{"compound": "calcite-type GaBO3", "system": "Sn_Ga, site fraction 1/8", "method": "r2SCAN", "remark": "doubtful", "largest spin moment on one atom [μB]": 0.208}
{"compound": "Al6PAs3Sb2", "space_group": "P1, No. 1", "system": "Sn_As (site 3 of 3), site fraction 1/6", "method": "PBEsol", "remark": "doubtful: it includes the strain energy of another functional's geometry", "substitution energy [eV]": 2.01}
{"compound": "Hf4NbC3N2", "space_group": "Imm2, No. 44", "method": "PET-OMAD-S (machine-learned potential)", "remark": "without LO-TO splitting", "highest zone-center phonon [cm-1]": 644}
{"compound": "TaWGeSi3", "space_group": "Amm2, No. 38", "system": "(0 1 0)-oriented surface, t_film = 4.6 Å", "method": "PBEsol", "surface energy [J/m2]": 2.15}
{"compound": "galena (PbS)", "space_group": "Fm-3m, No. 225", "system": "neutral V_Pb, Pb-rich limit, 32-atom supercell", "method": "PBE", "formation energy [eV]": 2.47}
{"compound": "Sc2Au2SnGe", "space_group": "P-4m2, No. 115", "system": "Mn_Sc (site 2 of 2), site fraction 1/8", "method": "r2SCAN", "remark": "doubtful: the moment doesn't fit the electron count, so bands are partly filled on this k-mesh", "net spin moment of the cell [μB]": 4.222, "largest spin moment on one atom [μB]": 4.285}
{"compound": "ilmenite-type MgSiO3", "system": "(0001)-oriented surface, t_film = 9.2 Å", "method": "rigid-ion Morse (force field)", "surface energy [J/m2]": 1.51}
{"compound": "Mg2Zn2S3Se", "space_group": "P3m1, No. 156", "system": "Sb_Se, 1 in every 4, with +1.6% equibiaxial strain parallel to (0001) in the ordered crystal's frame", "method": "HSE06", "remark": "doubtful", "calculated widest gap near the Fermi level [eV]": 1.762, "net spin moment of the cell [μB]": 0.000, "largest spin moment on one atom [μB]": 0.000}
{"compound": "BaSrZr2O6", "space_group": "I-42m, No. 121", "method": "PBE", "volume [Å³/atom]": 14.9}
{"compound": "Ru2Ni2Cu", "space_group": "C2/m, No. 12", "system": "(0 0 1)-oriented surface, t_film = 5.4 Å", "method": "PET-OMat-S (machine-learned potential)", "surface energy [J/m2]": 3.12}
{"compound": "ZrSSe", "space_group": "P3m1, No. 156", "system": "ultrathin sheet, 3-layer-thick film", "method": "PBE+D3(BJ)", "ionization potential [eV]": 5.76}
{"compound": "MgC2", "space_group": "I4/mmm, No. 139", "system": "(0 0 1)-oriented surface, t_film = 11.2 Å", "method": "HSE06@PBE", "calculated smallest direct gap [eV]": 3.849}